Calculated properties

Calculations on Nb<sub>2</sub>FeB<sub>2</sub> [P4/mbm] with DFT-LDA yield a magnetic moment of 0.31 μB per atom.

With WC, we obtain for the TiMnRuAl(110) surface [F-43m] (slab thickness = 8.4 Å) a magnetic moment of 0.58 μB per atom.

Calculations on the CoPd<sub>3</sub>Ni<sub>3</sub>(010) surface [Imm2] (slab thickness = 8.9 Å) with r²SCAN yield a magnetic moment of 0.79 μB per atom.

With GGA-PBEsol, we obtain for CsOsF6 [R-3m] a magnetic moment of 0.38 μB per atom.

Calculations on CoCu<sub>2</sub>Al<sub>2</sub> [I4mm] with r2SCAN+rVV10 yield a magnetic moment of 0.15 μB per atom.

With HISS, we obtain for the Co<sub>2</sub>Pt(110) surface [I4/mmm] (slab thickness = 7.4 Å) a magnetic moment of 1.57 μB per atom.

With MS-PBEl, we obtain for cubic praseodymium aluminate a magnetic moment of 0.40 μB per atom.

With PBEsol+SOC, we obtain for the TiMnCoGe(110) surface [F-43m] (slab thickness = 4.1 Å) (remark: doubtful) a magnetic moment of 0.43 μB per atom.

With r²SCAN, we obtain for the ThFe<sub>2</sub>Si<sub>2</sub>(100) surface [I4/mmm] (slab thickness = 6.0 Å) a magnetic moment of 0.73 μB per atom.

Calculations on Al<sub>4</sub>Co<sub>4</sub>Ni<sub>4</sub>CuAg<sub>3</sub> [Immm] with HSE03 (remark: doubtful: it relaxed to a cell whose proportions differ from the given one's by over 8%) yield a magnetic moment of 0.45 μB per atom.

Calculations on the Rh<sub>5</sub>NiAl<sub>4</sub>(110) surface [P4/mmm] (slab thickness = 8.4 Å) with r²SCAN yield a magnetic moment of 0.20 μB per atom.

With GGA-PBEsol, we obtain for Zn<sub>2</sub>WCu<sub>12</sub> [C2/m] a magnetic moment of 0.03 μB per atom.

Calculations on V<sub>2</sub>FeNi<sub>3</sub>Zn<sub>6</sub> [I4mm] with GGA-PBEsol (remark: doubtful) yield a magnetic moment of 0.23 μB per atom.

With GGA-PBEsol, we obtain for the MgSc<sub>2</sub>Co(110) surface [P4/mmm] (slab thickness = 6.6 Å) a magnetic moment of 0.00 μB per atom.

Calculations on the Co<sub>2</sub>AgAl<sub>3</sub>(110) surface [P4/mmm] (slab thickness = 4.0 Å) with MS-PBEl yield a magnetic moment of 0.37 μB per atom.

Calculations on the (010) surface of KRuO3 [P21/c] (8.2 Å film) with WC yield a magnetic moment of 0.07 μB per atom.

Calculations on Mn<sub>2</sub>As<sub>2</sub>Se<sub>5</sub>S<sub>3</sub> [P1] with HSE yield a magnetic moment of 0.37 μB per atom.

With GGA-PBEsol, we obtain for the ScMn<sub>2</sub>Ga<sub>4</sub>(101) surface [I4/mmm] (slab thickness = 7.9 Å) a magnetic moment of 0.66 μB per atom.

Calculations on the RuCo<sub>4</sub>Ni<sub>2</sub>(100) surface [I4mm] (slab thickness = 3.8 Å) with PBEsol+SOC yield a magnetic moment of 1.21 μB per atom.

In experiments on CoPd3 (phase not stated), the saturation moment per atom is 0.84 μB. With mBEEF, we obtain for CoPd<sub>3</sub> [C2/m] a magnetic moment of 0.73 μB per atom.

Calculations on the (100) surface of Co3Al2B2 [Cmmm] (4.4 Å film) with GGA-PBEsol yield a magnetic moment of 0.12 μB per atom.

With GGA-PBEsol, we obtain for Mn6Co5Ni [Immm] a magnetic moment of 2.07 μB per atom.

Calculations on CsCrSe<sub>2</sub> [R-3m] with EV93 yield a magnetic moment of 0.75 μB per atom.

With GGA-PBEsol, we obtain for the BaFe<sub>2</sub>H<sub>6</sub>(10-11) surface [P6/mmm] (slab thickness = 6.2 Å) a magnetic moment of 0.55 μB per atom.